{"formula": "Ga on As's site near the interface of HfO2 on GaAs(110)", "case": "1.1 Å into the GaAs from interface 1, the upper (110) face of GaAs against HfO2, at a site bonded to 3 Ga + 1 Hf", "xc": "DFT-r2SCAN", "remark": "one site in one model; shallow levels aren't counted", "stable defect charge at E_F − E_V = 0, with E_V that of GaAs [e]": 0.00, "stable defect charge state at E_F = E_C of GaAs [e]": -2}
{"formula": "As vacancy with 2 added H near the interface of Al2O3 on Ga-terminated GaAs(001)", "case": "depth 1.7 Å in GaAs from interface 1, upper cation-terminated GaAs(001)/Al2O3 interface", "xc": "DFT-r2SCAN", "remark": "one site in one model; shallow levels aren't counted; includes a wider rearrangement of the stack", "stable defect charge at E_F − E_V = 0, with E_V that of GaAs [e]": 1, "stable defect charge state at E_F = E_C of GaAs [e]": -1}